Calculated properties

MFM capacitor of tetragonal (P4mm) KNbO3 (001) with its VN(001) top and bottom electrodes shorted, 17 cation planes thick, ending in KO, rock-salt VN strained to fit the film, abrupt single-domain model, polarity named as it started, at the interface that the polarization points toward by r2SCAN+rVV10 (remark: not checked against measurements; the film lost most of its polarization as it relaxed) => surface density of contacts between the film's O and the electrode's V 6.3 per nm², shortest O(film)–V(electrode) distance 1.69 Å, mean contact distance between the film's oxygen and the electrode's vanadium atoms 1.69 Å, surface density of contacts between the film's K and the electrode's V 31.7 per nm², shortest K(film)–V(electrode) distance 3.00 Å, mean contact distance between the film's potassium and the electrode's vanadium atoms 3.45 Å